Simulation summary

Crystal  Symmetry  Case  Theory  Remark  Result
monoclinic zirconia  P21/c  diffusion of the S_{O}-V_{O} complex, path: the lowest for long-range travel within one plane, charge +2  r²SCAN  a rival form or path lies close; not checked against measurements  migration barrier at a hydrostatic volume change of -1.5% 2.393 eV; migration barrier at a hydrostatic volume change of +1.5% 2.288 eV; migration barrier at -2% biaxial strain in the (001) plane 2.303 eV; migration barrier at +2% biaxial strain in the (001) plane 2.336 eV; migration barrier at -1% strain under uniaxial stress along [100] 2.307 eV; migration barrier at +1% strain under uniaxial stress along [100] 2.395 eV
alpha-quartz SiO2  P3221  Zr migration by the interstitial mechanism, path: the lowest for long-range travel along one line, charge +2  r²SCAN  a rival form or path lies close; the supercell may bias an open shell's anisotropy; not checked against measurements  migration barrier at a hydrostatic volume change of -1.5% 0.448 eV; migration barrier at a hydrostatic volume change of +1.5% 0.393 eV; migration barrier at +2% biaxial strain in the (001) plane 0.333 eV; migration barrier at -1% strain under uniaxial stress along [100] in the most favourable orientation 0.475 eV; migration barrier at +1% strain under uniaxial stress along [100] in the most favourable orientation 0.399 eV
3C-SiC  F-43m  N migration by the vacancy mechanism, path: the lowest for long-range travel, on C's site, paired with a vacancy of C, charge +2  r²SCAN  a rival form or path lies close; the pair may not be bound; not checked against measurements  migration barrier at a hydrostatic volume change of -1.5% 4.553 eV; migration barrier at a hydrostatic volume change of +1.5% 4.462 eV; migration barrier at -2% biaxial strain in the (001) plane in the most favourable orientation 4.112 eV; migration barrier at +2% biaxial strain in the (001) plane in the most favourable orientation 4.118 eV; migration barrier at -1% strain under uniaxial stress along [110] in the most favourable orientation 4.384 eV; migration barrier at +1% strain under uniaxial stress along [110] in the most favourable orientation 4.373 eV
silicon (Si)  -  Ar interstitial migration, path: the lowest for long-range travel, charge 0  r²SCAN  a rival form or path lies close; this method missed its lab check  migration barrier at a hydrostatic volume change of -1.5% 1.183 eV; migration barrier at a hydrostatic volume change of +1.5% 1.190 eV; migration barrier at -2% biaxial strain in the (001) plane in the most favourable orientation 1.170 eV; migration barrier at +2% biaxial strain in the (001) plane in the most favourable orientation 1.182 eV; migration barrier at -1% strain under uniaxial stress along [110] in the most favourable orientation 1.109 eV; migration barrier at +1% strain under uniaxial stress along [110] in the most favourable orientation 1.111 eV
orthorhombic hafnium oxide (HfO2)  Pca21  Cr interstitial migration, path: the lowest for long-range travel along one line, charge +3  r²SCAN  the supercell may bias an open shell's anisotropy; not checked against measurements  migration barrier at a hydrostatic volume change of -1.5% 3.259 eV; migration barrier at a hydrostatic volume change of +1.5% 3.431 eV; migration barrier at -2% biaxial strain in the (001) plane 3.157 eV; migration barrier at +2% biaxial strain in the (001) plane 3.570 eV; migration barrier at -1% strain under uniaxial stress along [100] 3.269 eV; migration barrier at +1% strain under uniaxial stress along [100] 3.431 eV
bixbyite In2O3  Ia-3  F migration by the vacancy mechanism, path: the lowest for long-range travel, on O's site, paired with a vacancy of O, charge +3  r²SCAN  the pair may not be bound; a rival form or path lies close; not checked against measurements  migration barrier at a hydrostatic volume change of -1.5% 1.153 eV; migration barrier at a hydrostatic volume change of +1.5% 1.055 eV; migration barrier at -2% biaxial strain in the (001) plane in the most favourable orientation 1.113 eV; migration barrier at +2% biaxial strain in the (001) plane in the most favourable orientation 0.975 eV; migration barrier at -1% strain under uniaxial stress along [110] in the most favourable orientation 1.099 eV; migration barrier at +1% strain under uniaxial stress along [110] in the most favourable orientation 1.079 eV
zircon-type ZrSiO4  -  B interstitial migration, path: the lowest for long-range travel along one line, charge +3  r²SCAN  not checked against measurements  migration barrier at a hydrostatic volume change of -1.5% 0.563 eV; migration barrier at a hydrostatic volume change of +1.5% 0.489 eV; migration barrier at -2% biaxial strain in the (001) plane 0.640 eV; migration barrier at +2% biaxial strain in the (001) plane 0.417 eV; migration barrier at -1% strain under uniaxial stress along [100] in the most favourable orientation 0.545 eV; migration barrier at +1% strain under uniaxial stress along [100] in the most favourable orientation 0.488 eV
C54 titanium disilicide  Fddd  N interstitial migration, path: the lowest for long-range travel along one line  PBEsol  a rival form or path lies close; not checked against measurements  migration barrier at a hydrostatic volume change of -1.5% 0.847 eV; migration barrier at a hydrostatic volume change of +1.5% 0.866 eV; migration barrier at +2% biaxial strain in the (001) plane 0.760 eV; migration barrier at -1% strain under uniaxial stress along [100] 0.878 eV; migration barrier at +1% strain under uniaxial stress along [100] 0.836 eV
InGaZnO4  P2/m  B migration by the interstitial mechanism, with its cations ordered, path: the lowest for long-range travel along one line, charge +3  r²SCAN  a rival form or path lies close; not checked against measurements  migration barrier at a hydrostatic volume change of -1.5% 1.456 eV; migration barrier at a hydrostatic volume change of +1.5% 1.376 eV; migration barrier at -2% biaxial strain in the (001) plane 1.463 eV; migration barrier at +2% biaxial strain in the (001) plane 1.380 eV; migration barrier at -1% strain under uniaxial stress along [100] 1.444 eV; migration barrier at +1% strain under uniaxial stress along [100] 1.390 eV
Au  Fm-3m  B migration by the interstitial mechanism, path: the lowest for long-range travel  PBEsol  this method missed its lab check  migration barrier at a hydrostatic volume change of -1.5% 0.807 eV; migration barrier at a hydrostatic volume change of +1.5% 0.708 eV; migration barrier at -2% biaxial strain in the (111) plane in the most favourable orientation 0.674 eV; migration barrier at -1% strain under uniaxial stress along [100] in the most favourable orientation 0.753 eV; migration barrier at +1% strain under uniaxial stress along [100] in the most favourable orientation 0.748 eV
theta-alumina  -  Mg interstitial migration, path: the lowest for long-range travel along one line, charge +2  r²SCAN  a rival form or path lies close; not checked against measurements  migration barrier at a hydrostatic volume change of -1.5% 0.536 eV; migration barrier at a hydrostatic volume change of +1.5% 0.485 eV; migration barrier at +2% biaxial strain in the (001) plane 0.435 eV; migration barrier at -1% strain under uniaxial stress along [100] 0.514 eV; migration barrier at +1% strain under uniaxial stress along [100] 0.512 eV
aluminum arsenide (AlAs)  -  N interstitial migration, path: the lowest for long-range travel, charge -1  r²SCAN  not checked against measurements  migration barrier at a hydrostatic volume change of -1.5% 1.581 eV; migration barrier at a hydrostatic volume change of +1.5% 1.626 eV; migration barrier at -2% biaxial strain in the (001) plane in the most favourable orientation 1.632 eV; migration barrier at +2% biaxial strain in the (001) plane in the most favourable orientation 1.565 eV; migration barrier at -1% strain under uniaxial stress along [110] in the most favourable orientation 1.594 eV; migration barrier at +1% strain under uniaxial stress along [110] in the most favourable orientation 1.580 eV
HfZrO4  Pc  B migration by the interstitial mechanism, an ordered alloy, path: the lowest for long-range travel along one line, charge -1  r²SCAN  a rival form or path lies close; not checked against measurements  migration barrier at a hydrostatic volume change of -1.5% 1.548 eV; migration barrier at a hydrostatic volume change of +1.5% 1.442 eV; migration barrier at -2% biaxial strain in the (001) plane 1.452 eV; migration barrier at +2% biaxial strain in the (001) plane 1.555 eV; migration barrier at -1% strain under uniaxial stress along [100] 1.442 eV; migration barrier at +1% strain under uniaxial stress along [100] 1.550 eV
diamond (carbon)  -  As interstitial migration, path: the lowest for long-range travel, charge +1  r²SCAN  a change of spin could lower the barrier; this method missed its lab check  migration barrier at a hydrostatic volume change of -1.5% 8.361 eV; migration barrier at a hydrostatic volume change of +1.5% 8.298 eV; migration barrier at -2% biaxial strain in the (001) plane in the most favourable orientation 8.681 eV; migration barrier at +2% biaxial strain in the (001) plane in the most favourable orientation 8.129 eV; migration barrier at -1% strain under uniaxial stress along [110] in the most favourable orientation 8.423 eV; migration barrier at +1% strain under uniaxial stress along [110] in the most favourable orientation 8.314 eV
wurtzite AlN  P63mc  Ta migration by the interstitial mechanism, path: the lowest for long-range travel within one plane, charge +2  r²SCAN  the supercell may bias an open shell's anisotropy; not checked against measurements  migration barrier at a hydrostatic volume change of -1.5% 1.564 eV; migration barrier at a hydrostatic volume change of +1.5% 1.587 eV; migration barrier at -2% biaxial strain in the (001) plane 1.598 eV; migration barrier at +2% biaxial strain in the (001) plane 1.488 eV; migration barrier at -1% strain under uniaxial stress along [100] in the most favourable orientation 1.543 eV; migration barrier at +1% strain under uniaxial stress along [100] in the most favourable orientation 1.516 eV
α-quartz GeO2  P3121  As migration by the interstitial mechanism, path: the lowest for long-range travel along one line, charge +3  r²SCAN  a rival form or path lies close; not checked against measurements  migration barrier at a hydrostatic volume change of -1.5% 0.886 eV; migration barrier at a hydrostatic volume change of +1.5% 0.935 eV; migration barrier at -2% biaxial strain in the (001) plane 0.840 eV; migration barrier at +2% biaxial strain in the (001) plane 0.953 eV; migration barrier at -1% strain under uniaxial stress along [100] in the most favourable orientation 0.875 eV; migration barrier at +1% strain under uniaxial stress along [100] in the most favourable orientation 0.912 eV
Cu  Fm-3m  He migration by the interstitial mechanism, path: the lowest for long-range travel  PBEsol  this method missed its lab check  migration barrier at a hydrostatic volume change of -1.5% 0.059 eV; migration barrier at a hydrostatic volume change of +1.5% 0.065 eV; migration barrier at -2% biaxial strain in the (111) plane in the most favourable orientation 0.044 eV; migration barrier at +2% biaxial strain in the (111) plane in the most favourable orientation 0.046 eV; migration barrier at -1% strain under uniaxial stress along [100] in the most favourable orientation 0.062 eV; migration barrier at +1% strain under uniaxial stress along [100] in the most favourable orientation 0.063 eV
ruthenium (Ru)  -  vacancy-mediated Ru self-diffusion, path: a nearest-neighbour hop in the basal plane  PBEsol  this method missed its lab check  migration barrier at a hydrostatic volume change of -1.5% 2.527 eV; migration barrier at a hydrostatic volume change of +1.5% 2.349 eV; migration barrier at -2% biaxial strain in the (001) plane 2.557 eV; migration barrier at +2% biaxial strain in the (001) plane 2.268 eV; migration barrier at -1% strain under uniaxial stress along [100] in the most favourable orientation 2.401 eV; migration barrier at +1% strain under uniaxial stress along [100] in the most favourable orientation 2.376 eV
wurtzite ZnO  P63mc  In migration by the vacancy mechanism, path: the lowest for long-range travel within one plane, on Zn's site, paired with a vacancy of Zn, charge -1  r²SCAN  a rival form or path lies close; not checked against measurements  migration barrier at a hydrostatic volume change of -1.5% 1.223 eV; migration barrier at a hydrostatic volume change of +1.5% 1.163 eV; migration barrier at -2% biaxial strain in the (001) plane 1.105 eV; migration barrier at +2% biaxial strain in the (001) plane 1.256 eV; migration barrier at -1% strain under uniaxial stress along [100] in the most favourable orientation 1.177 eV; migration barrier at +1% strain under uniaxial stress along [100] in the most favourable orientation 1.199 eV
rocksalt zirconium nitride  -  diffusion of the S_{N}-V_{N} complex, path: the lowest for long-range travel  PBEsol  a rival form or path lies close; not checked against measurements  migration barrier at a hydrostatic volume change of -1.5% 4.017 eV; migration barrier at a hydrostatic volume change of +1.5% 3.823 eV; migration barrier at -2% biaxial strain in the (001) plane in the most favourable orientation 3.683 eV; migration barrier at +2% biaxial strain in the (001) plane in the most favourable orientation 3.088 eV; migration barrier at -1% strain under uniaxial stress along [100] in the most favourable orientation 3.691 eV; migration barrier at +1% strain under uniaxial stress along [100] in the most favourable orientation 3.736 eV
α-titanium  -  F interstitial migration, path: the lowest for long-range travel  PBEsol  this method missed its lab check  migration barrier at a hydrostatic volume change of -1.5% 1.421 eV; migration barrier at a hydrostatic volume change of +1.5% 1.316 eV; migration barrier at -2% biaxial strain in the (001) plane 1.410 eV; migration barrier at +2% biaxial strain in the (001) plane 1.220 eV; migration barrier at +1% strain under uniaxial stress along [100] in the most favourable orientation 1.346 eV
fluorite-type cobalt disilicide  -  diffusion of the Al_{Co}-V_{Co} complex, path: the lowest for long-range travel  PBEsol  a rival form or path lies close; not checked against measurements  migration barrier at a hydrostatic volume change of -1.5% 2.972 eV; migration barrier at a hydrostatic volume change of +1.5% 2.814 eV; migration barrier at -2% biaxial strain in the (001) plane in the most favourable orientation 2.834 eV; migration barrier at +2% biaxial strain in the (001) plane in the most favourable orientation 2.699 eV; migration barrier at -1% strain under uniaxial stress along [100] in the most favourable orientation 2.876 eV; migration barrier at +1% strain under uniaxial stress along [100] in the most favourable orientation 2.846 eV
tungsten (W)  -  diffusion of the Ti_{W}-V_{W} complex, path: the lowest for long-range travel  PBEsol  a rival form or path lies close; this method missed its lab check  migration barrier at a hydrostatic volume change of -1.5% 1.818 eV; migration barrier at a hydrostatic volume change of +1.5% 1.756 eV; migration barrier at -2% biaxial strain in the (110) plane in the most favourable orientation 1.717 eV; migration barrier at +2% biaxial strain in the (110) plane in the most favourable orientation 1.634 eV; migration barrier at -1% strain under uniaxial stress along [100] in the most favourable orientation 1.784 eV; migration barrier at +1% strain under uniaxial stress along [100] in the most favourable orientation 1.769 eV
wurtzite beryllium oxide  P63mc  F interstitial migration, path: the lowest for long-range travel within one plane, charge -1  r²SCAN  a rival form or path lies close; not checked against measurements  migration barrier at a hydrostatic volume change of -1.5% 0.561 eV; migration barrier at a hydrostatic volume change of +1.5% 0.490 eV; migration barrier at -2% biaxial strain in the (001) plane 0.346 eV; migration barrier at +2% biaxial strain in the (001) plane 0.671 eV; migration barrier at -1% strain under uniaxial stress along [100] in the most favourable orientation 0.489 eV; migration barrier at +1% strain under uniaxial stress along [100] in the most favourable orientation 0.553 eV
beta-silicon nitride  P63/m  O interstitial migration, path: the lowest for long-range travel along one line, charge -2  r²SCAN  a rival form or path lies close; not checked against measurements  migration barrier at a hydrostatic volume change of -1.5% 0.506 eV; migration barrier at a hydrostatic volume change of +1.5% 0.610 eV; migration barrier at -2% biaxial strain in the (001) plane 0.323 eV; migration barrier at -1% strain under uniaxial stress along [100] in the most favourable orientation 0.604 eV; migration barrier at +1% strain under uniaxial stress along [100] in the most favourable orientation 0.644 eV
β-gallium oxide  C2/m  Ag interstitial migration, path: the lowest for long-range travel along one line, charge +1  r²SCAN  not checked against measurements  migration barrier at a hydrostatic volume change of -1.5% 0.092 eV; migration barrier at a hydrostatic volume change of +1.5% 0.102 eV; migration barrier at -2% biaxial strain in the (001) plane 0.128 eV; migration barrier at +2% biaxial strain in the (001) plane 0.072 eV; migration barrier at -1% strain under uniaxial stress along [100] 0.105 eV; migration barrier at +1% strain under uniaxial stress along [100] 0.092 eV
sinoite (disilicon dinitride oxide)  -  F interstitial migration, path: the lowest for long-range travel along one line, charge -1  r²SCAN  not checked against measurements  migration barrier at a hydrostatic volume change of -1.5% 1.015 eV; migration barrier at a hydrostatic volume change of +1.5% 0.962 eV; migration barrier at -2% biaxial strain in the (001) plane 1.118 eV; migration barrier at +2% biaxial strain in the (001) plane 0.922 eV; migration barrier at -1% strain under uniaxial stress along [100] 1.058 eV; migration barrier at +1% strain under uniaxial stress along [100] 0.915 eV
rhodium (Rh)  -  He interstitial migration, path: the lowest for long-range travel  PBEsol  this method missed its lab check  migration barrier at a hydrostatic volume change of -1.5% 0.232 eV; migration barrier at a hydrostatic volume change of +1.5% 0.180 eV; migration barrier at -1% strain under uniaxial stress along [100] in the most favourable orientation 0.202 eV; migration barrier at +1% strain under uniaxial stress along [100] in the most favourable orientation 0.193 eV
anatase titanium dioxide  -  Cu interstitial migration, path: the lowest for long-range travel, charge +2  r²SCAN  the supercell may bias an open shell's anisotropy; not checked against measurements  migration barrier at a hydrostatic volume change of -1.5% 0.942 eV; migration barrier at a hydrostatic volume change of +1.5% 0.895 eV; migration barrier at -2% biaxial strain in the (001) plane 0.835 eV; migration barrier at +2% biaxial strain in the (001) plane 0.951 eV; migration barrier at -1% strain under uniaxial stress along [100] in the most favourable orientation 0.836 eV; migration barrier at +1% strain under uniaxial stress along [100] in the most favourable orientation 0.863 eV
molybdenum (Mo)  -  C interstitial migration, path: the lowest for long-range travel  PBEsol  this method missed its lab check  migration barrier at a hydrostatic volume change of -1.5% 1.363 eV; migration barrier at a hydrostatic volume change of +1.5% 1.315 eV; migration barrier at -2% biaxial strain in the (110) plane in the most favourable orientation 1.298 eV; migration barrier at +2% biaxial strain in the (110) plane in the most favourable orientation 1.399 eV; migration barrier at -1% strain under uniaxial stress along [100] in the most favourable orientation 1.302 eV; migration barrier at +1% strain under uniaxial stress along [100] in the most favourable orientation 1.424 eV
gallium nitride (GaN)  -  Ar interstitial migration, path: the lowest for long-range travel within one plane, charge 0  r²SCAN  not checked against measurements  migration barrier at a hydrostatic volume change of -1.5% 1.287 eV; migration barrier at a hydrostatic volume change of +1.5% 1.236 eV; migration barrier at -2% biaxial strain in the (001) plane 1.764 eV; migration barrier at +2% biaxial strain in the (001) plane 0.824 eV; migration barrier at -1% strain under uniaxial stress along [100] in the most favourable orientation 1.331 eV; migration barrier at +1% strain under uniaxial stress along [100] in the most favourable orientation 1.183 eV
cubic Y2O3  Ia-3  Ge migration by the vacancy mechanism, path: the lowest for long-range travel, on Y's site, paired with a vacancy of Y, charge -2  r²SCAN  a rival form or path lies close; not checked against measurements  migration barrier at a hydrostatic volume change of -1.5% 2.525 eV; migration barrier at a hydrostatic volume change of +1.5% 2.582 eV; migration barrier at -2% biaxial strain in the (001) plane in the most favourable orientation 2.382 eV; migration barrier at -1% strain under uniaxial stress along [110] in the most favourable orientation 2.505 eV; migration barrier at +1% strain under uniaxial stress along [110] in the most favourable orientation 2.518 eV